Computed values

I on Se's site in free-standing monolayer 2H-MoSe2 was studied in r2SCAN+rVV10 (remark: not checked against measurements), where its formation energy of the neutral defect relative to solid I and solid Se equals 2.01 eV.

Ta-for-Zr substitution in a freestanding 1T-phase ZrS2 monolayer was studied in HSE06 (remark: not checked against measurements), where its formation energy when neutral (from bcc Ta and hcp Zr) equals 2.34 eV.

Within HSE06, In_Ga in free-standing monolayer GaSe (remark: not checked against measurements) is found to have a formation energy of the neutral defect relative to solid In and solid Ga of 0.24 eV.

Ta on Mo's site beside an adatom of H in free-standing monolayer 2H-MoTe2 was studied in rev-vdW-DF2 (remark: the same atoms are lower as another defect; a lower bound, as the guest's own compounds aren't counted; not checked against measurements), where its E_form (neutral, Mo-rich, Ta ref. bcc Ta, H ref. H2 gas) equals 0.41 eV and its E_form (neutral, Te-rich, Ta ref. bcc Ta, H ref. H2 gas) equals -0.12 eV.

Within HSE06, Br on S's site in free-standing monolayer 2H-WS2 (remark: not checked against measurements) is found to have a neutral defect formation energy (solid bromine and α-sulfur references) of 2.28 eV.

Within r2SCAN+rVV10, C-for-S substitution in a freestanding 1T-phase HfS2 monolayer (remark: the same atoms are lower as another defect; not checked against measurements) is found to have a formation energy when neutral (from graphite and α-S) of 5.36 eV.

the Au-adatom defect on free-standing monolayer SnS in the puckered phase was studied in rev-vdW-DF2 (remark: not checked against measurements), where its neutral defect formation energy referenced to fcc Au equals 1.77 eV.

Within rev-vdW-DF2, substitutional vanadium (V_W) in free-standing ML 2H-WSe2 at 2% tensile biaxial strain (remark: not checked against measurements) is found to have a formation energy for q = 0, chemical potentials from bcc V and bcc W of -0.20 eV.

a vacancy of Se in free-standing monolayer MoSSe (Janus 2H) was studied in rev-vdW-DF2 (remark: not checked against measurements), where its E_form of the neutral state, Se-rich limit (μ_Se = bulk Se) equals 2.37 eV.

chlorine ad-atom on a single freestanding sheet of 2H-phase MoS2 was studied in HSE06 (remark: not checked against measurements), where its E_f(q = 0), Cl2 gas reference equals 0.77 eV.

Within rev-vdW-DF2, tungsten ad-atom on a single freestanding sheet of 2H-phase WTe2 (remark: the same atoms are lower as another defect; not checked against measurements) is found to have a neutral defect formation energy referenced to bcc W of 7.25 eV.

Within rev-vdW-DF2, In at the Ge site of monolayer GeS in its puckered, phosphorene-type phase (free-standing) (remark: a lower bound, as the guest's own compounds aren't counted; not checked against measurements) is found to have a zero-charge defect formation energy, germanium-rich growth conditions, solid In as reference phase of 0.31 eV and a zero-charge defect formation energy, sulfur-rich growth conditions, solid In as reference phase of -0.15 eV.

an adatom of Cl on free-standing monolayer h-BN was studied in r2SCAN+rVV10 (remark: not checked against measurements), where its E_f(q = 0), Cl2 gas reference equals 0.66 eV.

Within HSE06, Sn-site vacancy in a freestanding monolayer of the 1T polytype of SnSe2 (remark: the same atoms are lower as another defect; depends on the cell's size; not checked against measurements) is found to have an E_form of the neutral defect relative to bulk α-Sn of 3.35 eV, an E_f (q = 0, Sn-rich) of 3.35 eV and an E_f (q = 0, Se-rich) of 2.13 eV.

Sn at the S site of monolayer PdS2 in the pentagonal phase (free-standing) was studied in rev-vdW-DF2 (remark: depends on the cell's size; not checked against measurements), where its formation energy when neutral (from α-Sn and α-S) equals 1.03 eV.

Within rev-vdW-DF2, free-standing GaTe monolayer with an Ga adatom (remark: not checked against measurements) is found to have an E_form of the neutral state, Ga-rich limit (μ_Ga = bulk Ga) of 1.36 eV, an E_f (q = 0, Ga-rich) of 1.36 eV and an E_f (q = 0, Te-rich) of 1.94 eV.

Within r2SCAN+rVV10, Ga_In in free-standing monolayer InSe (remark: a lower bound, as the guest's own compounds aren't counted; not checked against measurements) is found to have a zero-charge defect formation energy, indium-rich growth conditions, solid Ga as reference phase of 0.03 eV and a zero-charge defect formation energy, selenium-rich growth conditions, solid Ga as reference phase of -1.17 eV.

Within r2SCAN+rVV10, free-standing single layer of 1T-PtS2 with one adsorbed nickel atom (remark: the same atoms are lower as another defect; not checked against measurements) is found to have a neutral defect formation energy referenced to fcc Ni of 1.91 eV.

Au on Pt's site beside a vacancy of Se in free-standing monolayer 1T-PtSe2 was studied in HSE06 (remark: depends on the cell's size; a hybrid suits the metal reservoir poorly; a lower bound, as the guest's own compounds aren't counted; not checked against measurements), where its E_form of the neutral defect, Pt-rich, Au reference: fcc bulk equals 2.65 eV and its E_form of the neutral defect, Se-rich, Au reference: fcc bulk equals 1.88 eV.

Within r2SCAN+rVV10, Se at the Ge site of monolayer GeSe in its puckered, phosphorene-type phase (free-standing) (remark: the same atoms are lower as another defect; not checked against measurements) is found to have a formation energy when neutral (from solid Se and diamond-structure Ge) of 1.18 eV, an E_f (q = 0, Ge-rich) of 1.35 eV and an E_f (q = 0, Se-rich) of 1.02 eV.

C_S in free-standing monolayer GaS was studied in HSE06 (remark: not checked against measurements), where its formation energy when neutral (from graphite and α-S) equals 4.48 eV.

Within rev-vdW-DF2, Zn_Sn in free-standing monolayer SnO (remark: not checked against measurements) is found to have a formation energy when neutral (from hcp Zn and α-Sn) of 0.42 eV.